DFT results

When the hexagonal La(0001)/face-centered cubic Au(111) interface is calculated with r²SCAN+rVV10, the work of separation (WoS) is 3.07 J/m^2, the closest atomic contact across the interface is 2.94 Å and the contact potential across the interface is -1.89 eV.
We ran r²SCAN+rVV10 on the orthorhombic RuB₂(110)/hexagonal InN(11-20) interface (remark: this method failed a lab check: work of separation) and found that its work of separation (WoS) is 2.44 J/m^2.
When the hexagonal Al₅C₃N(0001)/hexagonal MoS₂(0001) interface is calculated with r²SCAN+rVV10, the work of separation (WoS) is 0.772 J/m^2, the closest atomic contact across the interface is 2.60 Å and the interface dipole is -1.01 eV.
We ran r²SCAN+rVV10 on the rock-salt NbN(100)/orthorhombic NbB(001) interface and found that its work of separation (WoS) is 3.29 J/m^2, its closest atomic contact across the interface is 2.15 Å and its contact potential across the interface is -0.377 eV.
We ran r²SCAN+rVV10 on the rhombohedral CrGeTe₃(0001)/hexagonal InN(0001)A interface, coincidence cell 2 and found that its work of separation (WoS) is 1.30 J/m^2 and its closest atomic contact across the interface is 1.81 Å.
When the cubic SrO(100)/cubic InP(100) interface is calculated with r²SCAN+rVV10, the work of separation (WoS) is 0.826 J/m^2, the closest atomic contact across the interface is 2.17 Å and the interface dipole is -2.26 eV.
We ran r²SCAN+rVV10 on the rhombohedral RbNdO₂(10-14)/tetragonal BaTiO₃(110) interface and found that its work of separation (WoS) is 0.639 J/m^2, its closest atomic contact across the interface is 2.39 Å and its interface dipole is -1.21 eV.
When the tetragonal HfH₂(101)/body-centered cubic W(111) interface, coincidence cell 4 is calculated with r²SCAN+rVV10, the work of separation (WoS) is 3.22 J/m^2, the closest atomic contact across the interface is 1.82 Å and the contact potential across the interface is -0.450 eV.
When Fm-3m TiN(100) on P21/m HfS3(001) is calculated with r²SCAN+rVV10 (remark: this method failed a lab check: work of separation), the work of separation (WoS) is 1.05 J/m^2.
We ran r²SCAN+rVV10 on the rhombohedral KLaTe₂(0001)/rhombohedral La₄Ti₃O₁₂(0001) interface and found that its work of separation (WoS) is 0.661 J/m^2, its closest atomic contact across the interface is 2.55 Å and its interface dipole is -1.00 eV.
We ran r²SCAN+rVV10 on the hexagonal BeO(11-20)/cubic InAs(110) interface and found that its work of separation (WoS) is 0.221 J/m^2, its closest atomic contact across the interface is 2.83 Å and its interface dipole is 0.0379 eV.
When P-3m1 Ho2O2Se(01-11) on R-3m Bi2Te3(0001), fit 2 is calculated with r²SCAN+rVV10, the work of separation (WoS) is 0.326 J/m^2, the closest atomic contact across the interface is 3.14 Å and the interface dipole is 0.0674 eV.
When P21/m Zn3Mo2O9(001) on I-42d CuInS2(101) is calculated with r²SCAN+rVV10, the work of separation (WoS) is 0.597 J/m^2, the closest atomic contact across the interface is 2.12 Å and the interface dipole is 0.474 eV.
We ran r²SCAN+rVV10 on Mo(110) in contact with SrF₂(111) (remark: this method failed a lab check: a work of adhesion's change between two substrates) and found that its interfacial cleavage energy is 0.590 J/m^2, its effective work of adhesion min(W_sep, 2γ_metal) is 0.590 J/m^2 and its contact angle θ is 146 °.
When the monoclinic MoO₂(10-1)/face-centered cubic Al(111) interface, coincidence cell 2 is calculated with r²SCAN+rVV10, the work of separation (WoS) is 2.65 J/m^2, the closest atomic contact across the interface is 1.74 Å and the contact potential across the interface is 0.665 eV.
When the NaCl-type TmN(100)/orthorhombic GeAsSe(001) interface is calculated with r²SCAN+rVV10, the work of separation (WoS) is 0.491 J/m^2, the closest atomic contact across the interface is 2.97 Å and the interface dipole is -0.630 eV.
We ran r²SCAN+rVV10 on Cmcm CaPtO3(010) on C2221 Y3TaO7(110) and found that its work of separation (WoS) is 2.03 J/m^2, its closest atomic contact across the interface is 2.04 Å and its interface dipole is 1.05 eV.
When the trigonal CaMg₂Sb₂(0001)/monoclinic CuNbO₃(021) interface is calculated with r²SCAN+rVV10, the work of separation (WoS) is 1.04 J/m^2, the closest atomic contact across the interface is 2.03 Å and the interface dipole is -0.746 eV.
When the monoclinic Te₂O₅(100)/orthorhombic PbCl₂(001) interface is calculated with r²SCAN+rVV10, the work of separation (WoS) is 0.475 J/m^2, the closest atomic contact across the interface is 2.86 Å and the interface dipole is -0.0587 eV.
We ran r²SCAN+rVV10 on the t-HfO₂(001)/tetragonal NiSi₃P₄(102) interface, coincidence cell 2 and found that its work of separation (WoS) is 0.784 J/m^2, its closest atomic contact across the interface is 1.62 Å and its interface dipole is -0.0197 eV.
We ran r²SCAN+rVV10 on the cubic GaSb(110)/cubic CaO(100) interface and found that its work of separation (WoS) is 0.387 J/m^2, its closest atomic contact across the interface is 1.91 Å and its interface dipole is 1.58 eV.
We ran r²SCAN+rVV10 on the cubic Bi₄Si₃O₁₂(110)/t-ZrO₂(100) interface and found that its work of separation (WoS) is 1.10 J/m^2, its closest atomic contact across the interface is 2.06 Å and its interface dipole is -0.0229 eV.
We ran r²SCAN+rVV10 on Pa-3 PtP2(110) on Pn-3m Cu2O(110) and found that its work of separation (WoS) is 1.72 J/m^2, its closest atomic contact across the interface is 2.18 Å and its interface dipole is 0.592 eV.
When the cubic CoAl(110)/orthorhombic CaTi₂O₄(001) interface is calculated with r²SCAN+rVV10, the work of separation (WoS) is 2.22 J/m^2, the closest atomic contact across the interface is 1.87 Å and the contact potential across the interface is 2.08 eV.